Calculated properties

| Compound | Case | Functional | Isotropic hyperfine parameter A_iso of ¹⁴N [MHz] | Dipolar hyperfine coupling T of ¹⁴N (A∥ = A_iso + 2T) [MHz] | C_Q(¹⁴N) [MHz] | Integrated spin magnetization in the atom's Voronoi volume [electrons] |
|---|---|---|---|---|---|---|
| beta-silicon nitride | defect pair of aluminum replacing silicon and carbon replacing silicon (AlSi–CSi), charge 0, spin 1/2, about C1 symmetry, nucleus: N with 2 Si at 1.71 Å and 1 Al at 1.84 Å, 2.71 Å from the atom with the most spin | PBEsol on HSE06 geometries | 9.94 | 8.74 | 0.71 | 0.169 |